Computed values

## TaPd6Ag3 [#11]
r2SCAN meta-GGA results
E_form: -0.23 eV atom⁻¹

## Sc2MgIn5 [#55]
r2SCAN meta-GGA results
E_form: -0.43 eV atom⁻¹

## TaCr4Al [F-43m]
r2SCAN meta-GGA results
E_form: 0.07 eV atom⁻¹

## CaMg3In9 [#12]
r2SCAN meta-GGA results
E_form: -0.14 eV atom⁻¹

## Na2CrMoO4 [#10]
r²SCAN+U results
E_form: -2.12 eV atom⁻¹

## Ca2Ag3AuAl4 [#115]
r2SCAN meta-GGA results
E_form: -0.34 eV atom⁻¹

## Na3Tl3VI8 [#166]
r²SCAN+U+rVV10 results
E_form: -0.99 eV atom⁻¹

## Mn3CrSe6 [#148]
r2SCAN meta-GGA results
E_form: -0.76 eV atom⁻¹

## Mg8Pd2In3 [#65]
r2SCAN meta-GGA results
E_form: -0.27 eV atom⁻¹

## CaRhIn [#189]
r2SCAN meta-GGA results
E_form: -0.59 eV atom⁻¹

## CaZnHf2N4 [#63]
r2SCAN meta-GGA results
E_form: -1.44 eV atom⁻¹

## C10H7BF2N2O2 [#2]
r²SCAN+rVV10 results
E_form: -0.52 eV atom⁻¹

## K2BaCd2H8 [R-3m]
r2SCAN meta-GGA results
E_form: -0.28 eV atom⁻¹

## Na6ZnSi2 [C2/m]
r2SCAN meta-GGA results
E_form: -0.04 eV atom⁻¹

## KY2MnO5 [#71]
r²SCAN+U results
E_form: -3.04 eV atom⁻¹

## CaPt4Ag [#216]
r2SCAN meta-GGA results
E_form: -0.60 eV atom⁻¹